Calculated properties

Al2O3, O migration by the vacancy mechanism, corundum, charge +2 by RPA+ on r²SCAN's orbitals (remark: not checked against measurements) → activation barrier for one jump of 2.73 Å (third-shortest jump length) 1.92 eV
BaPO3F (space group P21/c), (10-1) surface, ending in OF over F, from the bulk band edges by HSE → IP 7.71 eV
intermetallic LaAu$_2$ (space group P6/mmm), (10$\bar{1}$1) facet, Au-terminated, with La beneath by r²SCAN → work function φ 3.29 eV
orthorhombic perovskite CuSeO$_3$, (101) facet, O-terminated, with 2 Se, 2 O and 2 O beneath, from the bulk band edges by r²SCAN → electron affinity (EA) 5.64 eV
C$_7$H$_6$CuMo$_2$N$_4$O$_7$ (space group P$\bar{1}$), (011) facet, terminated by O (out of OH$_2$), with 2 H (out of OH$_2$) and N beneath by r²SCAN+rVV10 → energy of filled surface states above the top of the valence band 0.17 eV, unoccupied surface-state depth (E$_c$ − E$_{ss}$) 0.72 eV, isotropic surface stress f (tensile positive) 0.2 N/m
calcium niobium oxide CaNb$_3$O$_8$ (space group Cm), (010) facet, CaNb$_3$O$_8$-terminated, with CaNb$_3$O$_8$ beneath by r²SCAN → isotropic surface stress f (tensile positive) 1.9 N/m
scandium indium telluride ScInTe$_3$ (space group Cmc2$_1$), cobalt dopant on a scandium site ($\mathrm{Co_{Sc}}$), in the growth that favours it most by r²SCAN+rVV10 with HSE06 band edges → E$_f$(q = 0, E$_F$ = E$_{VBM}$) 1.15 eV, E$_f$(q = -1, E$_F$ = E$_{VBM}$) 1.44 eV, E$_f$(q = -2, E$_F$ = E$_{VBM}$) 2.49 eV
Pt, $\mathrm{V_{Pt}}$-mediated $\mathrm{Al_{Pt}}$ diffusion by r²SCAN → E$_{mig}$ for 3D diffusion 1.11 eV, peak energy of the highest guest-atom jump 0.66 eV, diffusional activation energy 1.69 eV, vacancy formation energy (VFE) 0.58 eV, E$_b$(sol–vac) (attraction positive) 0.00 eV [experiment: Pt (Fm-3m): activation energy of diffusion 193 kJ/mol (for Al, dilute)]
SrCuSbOSe$_2$ (space group P2$_1$/m), hydrogen interstitial ($\mathrm{H_{i}}$) by r²SCAN with HSE06 band edges (remark: further charges may be stable) → ε(-/+) − E$_v$ 1.24 eV, E$_c$ − ε(-/+) 0.62 eV
Ba4Sb6O19 (space group I23), W on Sb's site by r²SCAN with HSE06 band edges (remark: further charges may be stable) → unpaired electron number in the q = +1 state 0.00, unpaired electron number in the q = 0 state 1
Sr2YTaO6 (space group P21/c), Sr vacancy by r²SCAN with HSE06 band edges → ε(2-/-) − E$_v$ 1.36 eV, E$_c$ − ε(2-/-) 4.12 eV
Ag2InGaO4 (space group P-3m1), Dy on Ag's site by r²SCAN with HSE06 band edges (remark: further charges may be stable; 4f levels left out) → ε(+/2+) − E$_v$ 1.57 eV, E$_c$ − ε(+/2+) 0.18 eV, ε(0/+) − E$_v$ 1.70 eV, E$_c$ − ε(0/+) 0.05 eV
Cd$_{0.371}$Hg$_{0.629}$Te (space group F$\bar{4}$3m), random alloy by r²SCAN+rVV10 → mean nearest-neighbor Hg–Te bond distance 2.83 Å, mean nearest-neighbor Cd–Te bond distance 2.82 Å
Sc$_6$AsS$_5$ (space group C2/m), neutral sulfur-site vacancy ($\mathrm{V_{S}}$), site 4h at 0 0.17 0.5, S-rich by r²SCAN → defect formation energy (no ionic relaxation) 4.40 eV, change in total magnetization 0.0 μB
Nb$_4$B$_3$C$_2$ (space group Cmcm), (001) facet, Nb$_4$B$_3$C$_2$-terminated, with Nb$_4$B$_3$C$_2$ beneath by r²SCAN → surface energy 3.12 J/m^2
HfO2, K migration by the interstitial mechanism, monoclinic, charge +1 by RPA+ on r²SCAN's orbitals (remark: this method missed its lab check) → energy barrier to migration along [0 1 0] 2.37 eV
DyPSe₃S (space group P-1), Se vacancy, Wyckoff 2i, at 0.07 0.04 0.73 in direct coordinates by r²SCAN+rVV10 with HSE06 band edges (remark: further charges may be stable; 4f levels left out) → ε(+/2+) − E$_v$ 0.08 eV, E$_c$ − ε(+/2+) 2.04 eV, ε(0/+) − E$_v$ 0.48 eV, E$_c$ − ε(0/+) 1.65 eV
orthorhombic SrZrO$_3$ (space group Pnma), strontium vacancy diffusion, ion charge: 2, path: the easiest that leads in all three directions by r²SCAN on a learned potential's paths → E$_m$ (3D) 3.39 eV
silver beryllium tin selenide Ag$_2$BeSnSe$_4$ (space group I$\bar{4}$), antisite tin on the silver sublattice ($\mathrm{Sn_{Ag}}$), site 2a at 0 0 0 by r²SCAN+rVV10 with HSE06 band edges (remark: further charges may be stable) → ε(+/2+) − E$_v$ 0.09 eV, E$_c$ − ε(+/2+) 1.34 eV, ε(-/+) − E$_v$ 1.38 eV, E$_c$ − ε(-/+) 0.06 eV
ordered W$_{0.75}$Mo$_{0.25}$Se$_2$ (space group P$\bar{6}$m2), (0001) facet, Se-terminated, with W, Se, Se and Mo beneath, from the bulk band edges by HSE → IP 5.21 eV
ZrSnS3 (space group Pnma), F on S's site, site 4c at 0.17 0.25 0.49, in the growth that favours it most by r²SCAN+rVV10 with HSE06 band edges → defect formation energy E^f for a mid-gap Fermi level 0.50 eV
Heusler Pd$_2$HfSn (space group Fm$\bar{3}$m), (111) facet, terminated by a half-occupied layer of Sn, with Pd beneath by r²SCAN → work function φ 4.76 eV
tetragonal Mg$_2$TiO$_4$, antisite titanium on the magnesium sublattice ($\mathrm{Ti_{Mg}}$), site 4a at 0 0.25 0 by HSE (remark: further charges may be stable) → ε(+/2+) − E$_v$ 3.69 eV, E$_c$ − ε(+/2+) 1.54 eV, ε(-/+) − E$_v$ 4.39 eV, E$_c$ − ε(-/+) 0.85 eV
ordered Cd$_{0.25}$Zn$_{0.75}$Se (space group Amm2), antisite selenium on the cadmium sublattice ($\mathrm{Se_{Cd}}$) by HSE (remark: further charges may be stable) → ε(+/2+) − E$_v$ 0.21 eV, E$_c$ − ε(+/2+) 1.82 eV, ε(0/+) − E$_v$ 0.48 eV, E$_c$ − ε(0/+) 1.55 eV, ε(2-/0) − E$_v$ 1.81 eV, E$_c$ − ε(2-/0) 0.22 eV